Calculated properties

formula, system, theory, remark, "200 °C forward rate constant, log10(k/s⁻¹)", "300 °C forward rate constant, log10(k/s⁻¹)", "400 °C forward rate constant, log10(k/s⁻¹)"
reaction Ru(CH2CHCHCH2)(PhEt)* → Ru(CH2CHCHCH)(PhEt)* + H* on Ru(0001) precovered with 7.5 H per nm², "1.59 nm² cell, PhEt: ethylbenzene", harmonic transition-state theory on rev-vdW-DF2, "this method missed its lab check on clean surfaces' barriers; a bond is so stretched that an adsorbate may be little more than its pieces; the barrier may be far too high, as the path may not begin at the reactant's lowest pose; may be too fast, as any rise to the separated fragments isn't counted", 5.6, 6.8, 7.6
elementary step RhF₆* → RhF₅* + F* on Si-covered Rh(111) with 9.9 preadsorbed Si atoms per nm², 1.01 nm² cell, harmonic transition-state theory on optB88-vdW//rev-vdW-DF2, "the same calculation in rev-vdW-DF2 missed its lab check on clean surfaces' barriers; an adsorbed state may be short-lived; it may split as it lands; may be too fast, as any rise to the separated fragments isn't counted; further bonds break past the saddle", 12.7, 12.7, 12.8